DFT results

compound; space group; system; functional; remark; result
HfSO5; Pnma; -; PBE; without LO-TO splitting; top zone-centre optical mode 1219 cm⁻¹
Co3Cu3Sn2; Pmm2; -; PBE; -; magnetization M 0.37 μB per atom
Ga8PAs6Sb; Pmm2; -; PBEsol; -; mean atomic volume 23.0 Å3/atom
PdNiSi2; Pmm2; -1.5% uniaxial strain along [001]; PBE; doubtful; mean atomic volume 13.1 Å3/atom
MnFeCo3Ni3; R-3m; -; PBE; doubtful: it includes the strain energy of another functional's geometry; enthalpy of formation -0.01 eV per atom
MoSeTe; -; nanosheet; r2SCAN; -; calculated band gap 1.33 eV
YTaO4; P-4m2; -; LDA; -; lowest zone-centre optic mode frequency (negative when imaginary) -157.4 cm⁻¹
B2NSb; P3m1; -; PBE; -; enthalpy of formation 0.80 eV per atom